Within r²SCAN, an In atom (bonded to 6 O; to 5 O without the defect; 2.57 Å from the defect) at an O vacancy holding two H (charge +2; as one H on metal and a hydroxyl; the missing O was bonded to 1 In, 1 Ga and 1 Zn; nearest metals Ga at 1.7 Å, In at 2.3 Å, Zn at 2.4 Å, In at 3.3 Å and Zn at 3.4 Å) in a-InGaZnO (In:Ga:Zn = 2:1:2) (remark: such values missed their lab check, which had only other elements; a learned potential made the glass) is found to have a C_Q (e²qQ/h) of ¹¹⁵In of 159 MHz and an EFG tensor asymmetry of 0.52.
Within PW6B95-D3(BJ)//ωB97X-D3(BJ), the gas-phase ligand-exchange reaction TaBr₅ + BCl₃ → TaBr₄Cl + BBrCl₂ (remark: not checked against measurements) is found to have a H(products) − H(reactants) at 298 K of 10.4 kJ/mol.
Al(CH3CH(CH2)CH3)3 adsorbed on Al/Sc-terminated Al3Sc(111) precovered with 6.9 Br per nm² (2.03 nm² cell) was studied in rev-vdW-DF2 (remark: this method missed its lab check on clean surfaces), where its binding energy to the surface (negative if bound) equals -0.77 eV.
Within ωB97M-V/C-PCM//B3LYP-D4, aqueous H₂O₂ oxidation of the Si-C bond in a Si(OH)₂F-CH₃ cluster representing low-k SiCOH (3 further explicit waters, etchant at 1 mol/L, multistep oxidation) (remark: this method missed its lab check; probably too high, as this functional overestimates saddles with a long O-O bond) is found to have a Gibbs energy of the second transition state relative to the separated reactants (C-O forms, Si-C breaks and O-O breaks, 25 °C) of 157.3 kJ/mol.